Hf2CrSi2 in C2/m, without spin polarization by r²SCAN → density of states within about 0.4 eV of the Fermi energy 0.679 states/eV per atom, ΔE vs. ferromagnetic start 213.5 meV per Cr atom